DFT results

| crystal | method | result |
|---|---|---|
| gas-phase reaction GaMe2(NHEt) → GaHMe2 + HN=CHMe | PBE0-D3(BJ) | imaginary frequency of the transition state (absolute value) 584 cm-1; breaking C-H bond length in the transition state 1.726 angstrom; breaking Ga-N bond length in the transition state 2.076 angstrom; R_TS(Ga-H) for bond formation 1.697 angstrom |
| gas-phase reaction SnMe3(OEt) → SnHMe3 + MeCHO | PBE0-D3(BJ) | imaginary frequency of the transition state (absolute value) 495 cm-1; breaking C-H bond length in the transition state 1.389 angstrom; breaking Sn-O bond length in the transition state 2.445 angstrom; R_TS(Sn-H) for bond formation 1.904 angstrom |
| gas-phase reaction MoI4 + H2 → MoHI3 + HI | PBE0-D3(BJ) | imaginary frequency of the transition state (absolute value) 50 cm-1; H-H distance of the breaking bond at the TS 1.522 angstrom; breaking Mo-I bond length in the transition state 3.593 angstrom; R_TS(I-H) for bond formation 1.665 angstrom; R_TS(Mo-H) for bond formation 1.681 angstrom |
| gas-phase reaction SiMe3(OEt) + NH3 → SiMe3(NH2) + EtOH | PBE0-D3(BJ) | imaginary frequency of the transition state (absolute value) 656 cm-1; breaking N-H bond length in the transition state 1.163 angstrom; breaking Si-O bond length in the transition state 2.153 angstrom; R_TS(O-H) for bond formation 1.316 angstrom; R_TS(Si-N) for bond formation 1.892 angstrom |